{"formula": "NaBa2Fe3O7", "sg": "P-421m", "xc": "r²SCAN+U", "volume [Å³/atom]": 15.3}
{"formula": "tetragonal Sr7Fe2Al2Ti4As2O17", "sg": "I4/mmm, tetragonal", "xc": "r²SCAN", "largest atomic moment [μB]": 2.85, "magnetisation [T]": 0.00, "size of the spin polarisation at Fermi level [%]": 0.00, "lead of parallel spins over the best other order [meV per magnetic atom]": -242}
{"formula": "tetragonal Ti3B", "sg": "I4/mmm, tetragonal", "xc": "r²SCAN", "net moment [μB/atom]": 0.10}
{"formula": "monoclinic CuPt2ScO6", "sg": "P2, monoclinic", "xc": "r²SCAN", "volume [Å³/atom]": 11.2}